reaction CoOI⁺(g, rearranged) → CoI(g) + O⁺(g) | ωB97M-V//ωB97X-D3(BJ) (remark: not checked against measurements; unsure, as CCSD(T) disagrees) | ΔE<sub>diss</sub>(0 K): 8.33 eV
the gas-phase dissociation 1,3-C4H6⁺ → C2H3⁺ + C2H3, parent molecule: 1,3-butadiene | ωB97M-V//ωB97X-D3(BJ) (remark: not checked against measurements) | ΔE<sub>diss</sub>(0 K): 4.62 eV
gas-phase dissociation SiHMeCl2⁻ → SiHMeCl + Cl⁻ | ωB97M-V//ωB97X-D3(BJ) (remark: not checked against measurements; the ion is at best metastable) | ΔE<sub>diss</sub>(0 K): 1.33 eV
fragmentation pathway [HfHF<sub>2</sub>]⁺ → HfHF + [F]⁺ (gas phase) | ωB97M-V//ωB97X-D3(BJ) (remark: not checked against measurements; spin-contaminated) | ΔE<sub>diss</sub>(0 K): 16.73 eV
gas-phase dissociation GaMe2(OiPr)⁺ → GaMe(OiPr)⁺ + CH3 | ωB97M-V//ωB97X-D3(BJ) (remark: not checked against measurements) | ΔE<sub>diss</sub>(0 K): 0.92 eV
dissociation of InH<sub>2</sub>(AsH<sub>3</sub>)⁻ into InH(AsH<sub>3</sub>) and H⁻ in the gas phase | ωB97M-V//ωB97X-D3(BJ) (remark: not checked against measurements) | ΔE<sub>diss</sub>(0 K): 2.12 eV
VOF⁻ + O dissociation channel of isolated VO<sub>2</sub>F⁻ | ωB97M-V//ωB97X-D3(BJ) (remark: not checked against measurements; unsure, as CCSD(T) disagrees) | ΔE<sub>diss</sub>(0 K): 6.54 eV
the gas-phase dissociation NCO⁺ → CN + O⁺, parent molecule: the neutral radical of the isocyanato ligand | ωB97M-V//ωB97X-D3(BJ) (remark: not checked against measurements; unsure, as CCSD(T) disagrees) | ΔE<sub>diss</sub>(0 K): 8.28 eV